Relaxed structures from a DFT study of SiH(NMe2)3 adsorbed on hydroxylated wurtzite ZnO(0001), with 5.6 bridging OH per nm²

They can include metastable forms and reference structures, such as a clean host or a free molecule. Learned potentials proposed many of the starting structures, and made any amorphous part.

A slab (C6H31N3O54SiZn48), relaxed in r2SCAN+rVV10 with the first 54 atoms held:
143
Lattice="11.174 0 0 -5.587 9.677 0 0 0 33" pbc="T T F"
H 0.863 1.576 5
H 6.45 1.576 5
H 0.863 4.802 5
H 6.45 4.801 5
H 0.863 8.027 5
H 6.45 8.027 5
O 0.86 1.577 5.964
O 6.447 1.577 5.964
O 3.672 3.197 5.997
O 9.259 3.197 5.997
O 0.86 4.803 5.964
O 6.447 4.803 5.964
O -1.915 6.423 5.997
O 3.672 6.423 5.997
O 0.86 8.028 5.964
O 6.447 8.029 5.964
O -1.915 9.648 5.997
O 3.672 9.649 5.997
Zn 4.475 1.585 6.592
Zn 10.062 1.585 6.592
Zn 1.898 3.19 6.626
Zn 7.486 3.19 6.626
Zn -1.112 4.81 6.592
Zn 4.475 4.81 6.592
Zn -3.688 6.416 6.626
Zn 1.899 6.416 6.626
Zn -1.112 8.036 6.592
Zn 4.475 8.036 6.592
Zn -3.688 9.642 6.626
Zn 1.898 9.642 6.626
O 4.606 1.587 8.586
O 10.193 1.587 8.586
O 1.752 3.179 8.559
O 7.339 3.179 8.559
O -0.981 4.812 8.586
O 4.606 4.812 8.586
O 1.752 6.405 8.559
O 7.339 6.405 8.559
O -0.981 8.038 8.586
O 4.606 8.038 8.586
O -3.836 9.63 8.559
O 1.752 9.63 8.559
Zn 3.638 3.2 9.166
Zn 9.225 3.2 9.166
Zn -1.949 6.425 9.166
Zn 3.638 6.425 9.166
Zn -1.949 9.651 9.166
Zn 3.638 9.651 9.166
Zn 0.864 1.565 9.272
Zn 6.451 1.565 9.272
Zn 0.864 4.791 9.272
Zn 6.451 4.79 9.272
Zn 0.864 8.016 9.272
Zn 6.451 8.016 9.272
O 3.6 3.194 11.112
O 3.561 6.419 11.122
O -2.021 9.638 11.111
O 3.592 9.665 11.141
O 0.864 1.568 11.249
O 6.48 1.566 11.218
O 9.211 3.207 11.151
O 0.863 4.831 11.235
O 6.474 4.806 11.216
O -1.978 6.364 11.151
O 0.894 8.033 11.225
O 6.474 8.01 11.223
Zn 4.562 1.565 11.641
Zn -1.032 8.02 11.632
Zn 4.562 4.821 11.652
Zn 4.55 8.029 11.654
Zn 10.124 1.59 11.771
Zn -1.011 4.783 11.848
Zn 1.784 3.216 11.869
Zn 7.383 3.189 11.916
Zn 7.382 6.405 11.949
Zn -3.812 9.617 11.933
Zn 1.77 6.427 11.978
Zn 1.783 9.638 11.964
O -1.084 8.057 13.537
O 4.513 1.551 13.559
O 4.532 4.819 13.575
O 4.526 7.998 13.57
O 10.127 1.584 13.736
O -0.947 4.746 13.829
O 1.833 3.241 13.85
O 7.371 3.192 13.874
O 7.39 6.415 13.953
O 1.78 6.457 14.001
O -3.832 9.612 13.966
O 1.786 9.636 13.971
Zn 3.763 3.184 14.223
Zn 0.825 1.641 14.326
Zn -1.868 6.436 14.324
Zn 3.701 6.408 14.316
Zn -1.901 9.636 14.301
Zn 3.705 9.59 14.348
Zn 6.261 1.579 14.521
Zn 9.237 3.172 14.497
Zn 6.28 4.79 14.515
Zn 6.234 7.992 14.558
Zn 0.614 8.062 14.569
Zn 0.846 4.828 14.686
O 5.372 3.148 15.635
O 5.199 0.034 15.698
O 5.242 6.334 15.704
O -0.538 6.75 15.784
O 5.021 9.27 15.9
H 2.515 2.676 16.218
O 0.342 1.976 16.273
H -0.075 1.075 16.382
H 3.328 4.256 16.438
H 7.465 4.314 16.541
H -0.841 7.286 16.521
H 5.078 0.124 16.647
H 5.217 3.091 16.581
N 9.267 3.217 16.579
H 4.722 8.63 16.552
H 7.54 1.985 16.657
N 1.236 4.304 16.715
H -2.222 5.302 16.676
H 5.158 6.213 16.654
H 9.082 1.105 16.77
C 2.528 3.598 16.794
C 8.463 4.38 16.99
H 2.189 6.163 17.047
C 8.558 2.014 17.066
Si -0.158 3.23 17.386
C 1.439 5.522 17.528
H 0.517 6.076 17.621
H 2.758 3.33 17.835
H 1.269 0.7 17.94
H 8.339 4.421 18.079
H 8.474 2.021 18.162
H -0.632 4.397 18.222
H 1.8 5.254 18.529
N 0.152 2.262 18.808
C 0.777 0.955 18.876
H 0.049 0.16 19.109
H 1.531 0.935 19.675
C -0.327 2.649 20.12
H -0.787 3.635 20.083
H -1.072 1.934 20.503
H 0.493 2.677 20.851

A slab (C6H31N3O54SiZn48), relaxed in r2SCAN+rVV10 with the first 54 atoms held:
143
Lattice="11.174 0 0 -5.587 9.677 0 0 0 33" pbc="T T F"
H 0.863 1.576 5
H 6.45 1.576 5
H 0.863 4.802 5
H 6.45 4.801 5
H 0.863 8.027 5
H 6.45 8.027 5
O 0.86 1.577 5.964
O 6.447 1.577 5.964
O 3.672 3.197 5.997
O 9.259 3.197 5.997
O 0.86 4.803 5.964
O 6.447 4.803 5.964
O -1.915 6.423 5.997
O 3.672 6.423 5.997
O 0.86 8.028 5.964
O 6.447 8.029 5.964
O -1.915 9.648 5.997
O 3.672 9.649 5.997
Zn 4.475 1.585 6.592
Zn 10.062 1.585 6.592
Zn 1.898 3.19 6.626
Zn 7.486 3.19 6.626
Zn -1.112 4.81 6.592
Zn 4.475 4.81 6.592
Zn -3.688 6.416 6.626
Zn 1.899 6.416 6.626
Zn -1.112 8.036 6.592
Zn 4.475 8.036 6.592
Zn -3.688 9.642 6.626
Zn 1.898 9.642 6.626
O 4.606 1.587 8.586
O 10.193 1.587 8.586
O 1.752 3.179 8.559
O 7.339 3.179 8.559
O -0.981 4.812 8.586
O 4.606 4.812 8.586
O 1.752 6.405 8.559
O 7.339 6.405 8.559
O -0.981 8.038 8.586
O 4.606 8.038 8.586
O -3.836 9.63 8.559
O 1.752 9.63 8.559
Zn 3.638 3.2 9.166
Zn 9.225 3.2 9.166
Zn -1.949 6.425 9.166
Zn 3.638 6.425 9.166
Zn -1.949 9.651 9.166
Zn 3.638 9.651 9.166
Zn 0.864 1.565 9.272
Zn 6.451 1.565 9.272
Zn 0.864 4.791 9.272
Zn 6.451 4.79 9.272
Zn 0.864 8.016 9.272
Zn 6.451 8.016 9.272
O 3.624 3.167 11.118
O 9.212 3.208 11.149
O -1.997 6.375 11.14
O 3.567 6.417 11.129
O -1.995 9.595 11.145
O 3.604 9.675 11.122
O 0.89 1.555 11.236
O 6.467 1.589 11.216
O 0.882 4.827 11.236
O 6.45 4.803 11.203
O 6.457 8.046 11.209
O 0.872 8.046 11.255
Zn 4.56 1.537 11.688
Zn 10.155 1.589 11.745
Zn 4.551 4.809 11.685
Zn -1.047 7.978 11.739
Zn 4.548 8.038 11.67
Zn -1.013 4.806 11.805
Zn 1.801 3.195 11.855
Zn 7.378 3.211 11.902
Zn 7.341 6.422 11.903
Zn 1.808 9.675 11.912
Zn 1.778 6.433 11.963
Zn -3.8 9.616 11.966
O 4.539 1.456 13.622
O 4.499 4.792 13.611
O 4.461 8.04 13.574
O 10.18 1.601 13.694
O -1.072 7.856 13.692
O 1.877 3.195 13.824
O -0.936 4.787 13.767
O 7.245 6.444 13.846
O 7.415 0.068 13.911
O 7.378 3.239 13.869
O 1.759 6.487 14.017
O -3.789 9.601 13.995
Zn 3.779 3.125 14.254
Zn 3.717 6.424 14.32
Zn 0.825 1.589 14.441
Zn 9.26 3.174 14.355
Zn -2.049 6.314 14.401
Zn 0.739 8.161 14.405
Zn -1.865 9.525 14.368
Zn 3.724 9.653 14.412
Zn 6.308 1.63 14.522
Zn 0.862 4.748 14.533
Zn 6.268 4.812 14.544
Zn 6.171 8.014 14.599
O 5.363 3.107 15.647
O 5.257 6.349 15.701
O -0.276 9.448 15.701
H 0.506 2.391 15.887
O 4.981 9.24 15.868
O -1.562 3.392 16.326
O -2.307 5.753 16.252
H -1.949 4.382 16.415
H 3.122 4.905 16.406
H 10.783 0.26 16.502
H 2.644 3.195 16.493
H 5.26 3.058 16.601
N 1.035 4.551 16.637
H -3.16 6.011 16.613
H 1.435 6.619 16.621
H 5.1 6.603 16.615
H -0.377 9.264 16.639
H 1.965 1.174 16.681
C 2.44 4.192 16.886
H -0.246 6.181 17.055
Si -0.15 3.213 17.227
C 0.803 5.911 17.173
C 1.629 0.979 17.702
H -4.149 9.577 17.78
N 0.441 1.744 18.025
H 2.675 4.187 17.958
H 8.346 3.951 18.243
H 1.072 5.983 18.23
H 2.463 1.214 18.382
N -0.774 3.999 18.682
C -2.147 4.28 19.025
H 10.842 0.192 19.205
H -2.318 5.354 19.198
C -0.111 1.264 19.286
H -1.032 1.788 19.526
H 1.12 3.958 19.589
C 0.09 4.25 19.808
H 8.742 3.759 19.956
H 0.59 1.391 20.124
H 0.094 5.312 20.095
H -0.224 3.686 20.702

A slab (C6H31N3O54SiZn48), relaxed in r2SCAN+rVV10 with the first 54 atoms held:
143
Lattice="11.174 0 0 -5.587 9.677 0 0 0 33" pbc="T T F"
H 0.863 1.576 5
H 6.45 1.576 5
H 0.863 4.802 5
H 6.45 4.801 5
H 0.863 8.027 5
H 6.45 8.027 5
O 0.86 1.577 5.964
O 6.447 1.577 5.964
O 3.672 3.197 5.997
O 9.259 3.197 5.997
O 0.86 4.803 5.964
O 6.447 4.803 5.964
O -1.915 6.423 5.997
O 3.672 6.423 5.997
O 0.86 8.028 5.964
O 6.447 8.029 5.964
O -1.915 9.648 5.997
O 3.672 9.649 5.997
Zn 4.475 1.585 6.592
Zn 10.062 1.585 6.592
Zn 1.898 3.19 6.626
Zn 7.486 3.19 6.626
Zn -1.112 4.81 6.592
Zn 4.475 4.81 6.592
Zn -3.688 6.416 6.626
Zn 1.899 6.416 6.626
Zn -1.112 8.036 6.592
Zn 4.475 8.036 6.592
Zn -3.688 9.642 6.626
Zn 1.898 9.642 6.626
O 4.606 1.587 8.586
O 10.193 1.587 8.586
O 1.752 3.179 8.559
O 7.339 3.179 8.559
O -0.981 4.812 8.586
O 4.606 4.812 8.586
O 1.752 6.405 8.559
O 7.339 6.405 8.559
O -0.981 8.038 8.586
O 4.606 8.038 8.586
O -3.836 9.63 8.559
O 1.752 9.63 8.559
Zn 3.638 3.2 9.166
Zn 9.225 3.2 9.166
Zn -1.949 6.425 9.166
Zn 3.638 6.425 9.166
Zn -1.949 9.651 9.166
Zn 3.638 9.651 9.166
Zn 0.864 1.565 9.272
Zn 6.451 1.565 9.272
Zn 0.864 4.791 9.272
Zn 6.451 4.79 9.272
Zn 0.864 8.016 9.272
Zn 6.451 8.016 9.272
O 3.612 3.148 11.138
O 3.608 6.389 11.148
O -1.974 9.614 11.142
O 0.85 1.604 11.213
O 9.19 3.214 11.151
O 6.463 4.815 11.233
O -1.98 6.437 11.18
O 6.407 8.041 11.221
O 3.604 9.644 11.161
O 6.483 1.615 11.254
O 0.896 4.769 11.253
O 0.903 8.023 11.339
Zn 4.57 1.549 11.706
Zn 10.137 1.595 11.716
Zn -1.011 4.808 11.701
Zn 4.557 4.765 11.696
Zn 4.517 8.012 11.745
Zn -1.027 8.039 11.756
Zn -3.825 9.661 11.802
Zn 7.398 0.029 11.907
Zn 1.819 3.147 11.926
Zn 7.393 3.238 11.93
Zn 1.827 6.345 11.912
Zn 7.336 6.449 11.854
O 4.539 4.674 13.636
O 4.592 1.412 13.657
O 10.085 1.609 13.669
O -0.99 4.869 13.682
O 4.435 7.957 13.717
O 1.718 0.016 13.761
O -0.977 8.032 13.821
O 1.875 3.066 13.948
O 7.299 6.554 13.881
O 7.419 3.347 13.981
Zn 0.933 8.006 14.035
O 7.368 0.065 14.066
O 1.82 6.297 14.059
Zn -1.973 6.414 14.162
Zn -2.03 9.616 14.31
Zn 3.783 3.054 14.378
Zn -1.841 3.243 14.386
Zn 0.807 4.633 14.446
Zn 6.266 8.167 14.383
Zn 3.723 9.653 14.383
Zn 0.69 1.554 14.53
Zn 6.354 1.755 14.452
Zn 6.309 4.926 14.456
Zn 3.778 6.279 14.457
O -0.23 3.304 15.745
O 5.37 9.632 15.694
O 5.221 2.796 15.87
O 5.277 5.993 15.905
H -2.442 7.623 16.257
O -2.445 9.249 16.292
O -2.19 6.654 16.377
H 0.256 9.262 16.368
H 5.005 5.291 16.512
H -3.028 6.189 16.522
H 4.872 2.208 16.554
H -0.355 3.396 16.696
H 5.315 9.568 16.652
H 2.048 2.118 17.209
H 1.284 8.162 17.316
H -4.439 7.841 17.405
C 0.555 8.973 17.375
H 3.186 3.417 17.554
H -0.982 7.672 17.637
Si -2.207 9.597 17.803
H 6.588 0.157 17.871
C 2.751 2.496 17.958
N -0.653 8.522 18.122
N 3.806 1.518 18.226
C -4.408 8.001 18.482
H 5.283 2.91 18.739
H 5.767 8.341 18.785
N -3.411 8.995 18.847
H 2.186 2.74 18.87
H 6.945 7.034 18.973
C 4.794 2.022 19.156
H 5.572 1.285 19.352
H 0.44 7.353 19.502
C -0.343 8.111 19.51
H -1.246 7.705 19.963
H 4.344 2.304 20.12
H -0.004 8.971 20.084
C -3.527 9.43 20.222
H 1.068 0.18 20.417
H 2.805 0.518 20.45
H -3.387 8.598 20.928
